Computed values

Crystal  Symmetry  Case  Theory  Atomic volume [A^3/atom]
HfTiMoPd  P4mm, No. 99  +3.6% isotropic strain within the (001) plane  GAM  18